DFT results

LaGdO2Br2 [P4mm] / r²SCAN+rVV10 / average volume per atom: 20.6 Å^3/atom
ZrRe2 [P63/mmc] / DFT-PBE / net magnetic moment μ: 0.00 Bohr magnetons per atom
PdCdF4 [I4/mcm] / DFT-r2SCAN / net magnetic moment μ: 0.00 Bohr magnetons per atom
MnFeO4B [Pnma] / r²SCAN+U / bulk modulus K: 151 GPa